PET-OMAD-S (machine-learned potential) run on cubic SrTiO3, +1.5% biaxial strain in the (001) plane, other dimensions held finished: energy difference ΔE with respect to the unstrained lattice = 6.690 meV atom⁻¹, direction-averaged in-plane stress σip (positive for tension) = 5.857 GPa
MACE-MPA-0 (machine-learned potential) run on fergusonite LaNbO4, -1% biaxial strain in the (010) plane finished: energy difference ΔE with respect to the unstrained lattice = 2.027 meV atom⁻¹, direction-averaged in-plane stress σip (positive for tension) = -2.280 GPa
rigid-ion Morse (force field) run on Ba2ZrTiO6 [P4/mmm], +2% uniaxial strain along [001] finished: energy difference ΔE with respect to the unstrained lattice = 3.998 meV atom⁻¹, uniaxial stress σ (positive in tension) = 4.519 GPa
PET-OMAD-S (machine-learned potential) run on trigonal Cs3BiSbBr9 [No. 156], -1.2% uniaxial strain along [1-100] finished: energy difference ΔE with respect to the unstrained lattice = 0.218 meV atom⁻¹, uniaxial stress σ (positive in tension) = -0.167 GPa
r2SCAN+D3(BJ) run on Nb3VC2 [P3m1], +4.5% shear strain between [1-100] and [11-20] finished: energy difference ΔE with respect to the unstrained lattice = 11.56 meV atom⁻¹, shear stress τ = 6.433 GPa
PBE run on tetragonal Pb2HfNbO6 [No. 123], +1% uniaxial strain along [001], other dimensions held (remark: doubtful: it includes the strain energy of another functional's geometry) finished: energy difference ΔE with respect to the unstrained lattice = -3.668 meV atom⁻¹
SevenNet-l3i5 (machine-learned potential) run on monoclinic Na2Ag3Cl5 [No. 12], -3% biaxial strain in the (100) plane, other dimensions held finished: energy difference ΔE with respect to the unstrained lattice = 10.34 meV atom⁻¹, direction-averaged in-plane stress σip (positive for tension) = -2.627 GPa
PET-MAD-S 1.6+D3(BJ) (machine-learned potential) run on monoclinic TiSiO4 [No. 12], +1.5% uniaxial strain along [010] finished: energy difference ΔE with respect to the unstrained lattice = 2.305 meV atom⁻¹, uniaxial stress σ (positive in tension) = 4.870 GPa
rigid-ion Morse (force field) run on tetragonal BaTiO3 [No. 99], -1% uniaxial strain along [001] (remark: doubtful) finished: energy difference ΔE with respect to the unstrained lattice = 0.532 meV atom⁻¹, uniaxial stress σ (positive in tension) = -1.359 GPa
PBEsol run on L12 MgAg3, +1.5% biaxial strain in the (001) plane (remark: doubtful) finished: energy difference ΔE with respect to the unstrained lattice = 2.769 meV atom⁻¹
PET-OMAD-S (machine-learned potential) run on trigonal Cd4SeTe3 [No. 156], -1% biaxial strain in the (0001) plane finished: energy difference ΔE with respect to the unstrained lattice = 1.481 meV atom⁻¹, direction-averaged in-plane stress σip (positive for tension) = -0.738 GPa
MACE-MPA-0 (machine-learned potential) run on rhombohedral H3Cu2O3Cl [No. 166], +2.4% biaxial strain in the (10-10) plane finished: energy difference ΔE with respect to the unstrained lattice = 2.489 meV atom⁻¹, direction-averaged in-plane stress σip (positive for tension) = 1.658 GPa
SevenNet-0 (machine-learned potential) run on Cs2PtI6 [Fm-3m], +2.4% biaxial strain in the (111) plane finished: energy difference ΔE with respect to the unstrained lattice = 1.856 meV atom⁻¹, direction-averaged in-plane stress σip (positive for tension) = 0.285 GPa
PET-OMat-S (machine-learned potential) run on Mg2Pb [Fm-3m], -1.5% uniaxial strain along [001] finished: energy difference ΔE with respect to the unstrained lattice = 0.848 meV atom⁻¹, uniaxial stress σ (positive in tension) = -0.664 GPa
MACE-MPA-0 (machine-learned potential) run on Zr3Mo3GaSn [R3], +1.5% uniaxial strain along [1-100] finished: energy difference ΔE with respect to the unstrained lattice = 2.105 meV atom⁻¹, uniaxial stress σ (positive in tension) = 2.455 GPa
MACE-MPA-0 (machine-learned potential) run on calcite-type MnCO3, -1% biaxial strain in the (10-10) plane finished: energy difference ΔE with respect to the unstrained lattice = 1.018 meV atom⁻¹, direction-averaged in-plane stress σip (positive for tension) = -1.491 GPa